## TaCo4Cu [F-43m, No. 216], neutral Co vacancy defect (Vac_Co), 24-atom supercell
HSE results
remark: doubtful: the run may have ended in a false, metastable or unconverged electronic or spin state
average DOS within approximately ±0.4 eV of the Fermi level: 0.386 states/eV per atom
spin polarisation in the vicinity of the Fermi level: -18.78 %
total spin magnetic moment of the cell: 24.03 Bohr magnetons
largest on-site spin moment: 1.977 Bohr magnetons

## Y2MnNi3Ga4 [P-4m2], neutral Ga vacancy (site 2 of 3), 30-atom cell
r²SCAN results
average DOS within approximately ±0.4 eV of the Fermi level: 0.600 states/eV per atom
spin polarisation in the vicinity of the Fermi level: -2.39 %
largest on-site spin moment: 3.854 Bohr magnetons

## Mo2PtC [P-3m1, No. 164], B on the C site (B_C), 1-in-9 replacement
r²SCAN results
average DOS within approximately ±0.4 eV of the Fermi level: 0.668 states/eV per atom

## La2Ir4CuP3 [P-4m2, No. 115], Lu on the La site (Lu_La), 1-in-6 replacement
GGA-PBEsol results
average DOS within approximately ±0.4 eV of the Fermi level: 0.403 states/eV per atom

## Ba4Ga2O [P21/m, No. 11], neutral Ga vacancy defect (Vac_Ga) (7-fold site), 28-atom supercell
r²SCAN results
average DOS within approximately ±0.4 eV of the Fermi level: 0.742 states/eV per atom

## NbFe2Pd [P4/mmm, No. 123], neutral Nb on the Fe site (Nb_Fe), 32-atom supercell
BEEF-vdW results
average DOS within approximately ±0.4 eV of the Fermi level: 0.897 states/eV per atom
spin polarisation in the vicinity of the Fermi level: -53.55 %
total spin magnetic moment of the cell: 22.03 Bohr magnetons
largest on-site spin moment: 2.076 Bohr magnetons

## SrCu3 [C2/m], neutral Cu vacancy (site 4 of 4), 36-atom cell
HSE results
average DOS within approximately ±0.4 eV of the Fermi level: 0.364 states/eV per atom

## CsGaP [Immm, No. 71], neutral Cs vacancy defect (Vac_Cs), 30-atom supercell
GGA-PBEsol results
average DOS within approximately ±0.4 eV of the Fermi level: 0.230 states/eV per atom

## Ti5P3 [P63/mcm, No. 193], neutral P interstitial (P_i), 32-atom supercell
GGA-PBEsol results
average DOS within approximately ±0.4 eV of the Fermi level: 0.704 states/eV per atom

## Mo3VTe8 [Imm2, No. 44], neutral Mo vacancy defect (Va_Mo) (site 2 of 2), 24-atom supercell
rVV10 results
average DOS within approximately ±0.4 eV of the Fermi level: 0.476 states/eV per atom
spin polarisation in the vicinity of the Fermi level: 3.28 %
total spin magnetic moment of the cell: 0.361 Bohr magnetons
largest on-site spin moment: 0.264 Bohr magnetons

## Mg2AuAg [Fm-3m, No. 225], Cd on the Mg site (Cd_Mg), 1-in-16 replacement
MS0 results
average DOS within approximately ±0.4 eV of the Fermi level: 0.264 states/eV per atom

## Cu2RhSe4 [P2/m, No. 10]
GAM results
average DOS within approximately ±0.4 eV of the Fermi level: 0.521 states/eV per atom